DFT results

At the RPA@PBEsol//r2SCAN+rVV10 level, AlMe3 adsorbed on α-cristobalite SiO2(101) with 4.9 Si-H per nm² (molecular adsorbate, areal density 0.61 nm⁻²) (remark: not checked against measurements; counts from the monomer, though the vapour can be largely dimers) shows an adsorption energy (negative if bound) of -0.39 eV.
At the harmonic transition-state theory on r2SCAN+rVV10//rev-vdW-DF2 level, the reaction Al(dmap)(CH3)* → Al(CH3)* + dmap* on Ni(111) (dmap: 1-dimethylamino-2-propoxide) (remark: the same calculation in rev-vdW-DF2 missed its lab check on barriers) shows a log10 of the forward rate constant in s⁻¹ (200 °C) of 6.6, a log10 of the forward rate constant in s⁻¹ (300 °C) of 7.6, a log10 of the forward rate constant in s⁻¹ (400 °C) of 8.4 and a log10 of the backward rate constant in s⁻¹ (300 °C, per site at unit coverages) of 7.9.
At the HSE06-D3(BJ)//r2SCAN+rVV10 level, the reaction O-[C3H9Si]* + MoCl5 → O-MoCl4* + [C3H9Si]Cl at a full inhibitor layer of (dimethylamino)trimethylsilane (bound by SiMe3(NMe2) + H* → SiC3H9* + C2H7N; 2.0 per nm²) on β-Si3N4(0001) with 6.0 OH/nm² and 6.0 NH/nm² (simulation cell cross-section 1.50 nm²) (remark: not checked against measurements; the slab has a lower form) shows a reaction energy (from the separated reactants to the adsorbed products) of -0.23 eV.
At the r2SCAN+rVV10 level, the band of the antisymmetric C-H stretch of CH2 bonded to C and N (the lower in wavenumber of 2 such; one mode per cell) at the reacting site after the step O-H* + Hf(NEtMe)4 → O-Hf(NEtMe)3* + HNEtMe on Si(100)-(2×1) with coadsorbed OH and H (one pair per dimer, all OH along one edge of the dimer row) (supercell cross-section 1.2 nm²) (remark: not checked against measurements; this method's intensities are noisy on Si and Ge, and weak ones by twofold or more; the product may have lower forms) shows an infrared intensity (per cell, field normal to the surface) of 7.0 km/mol.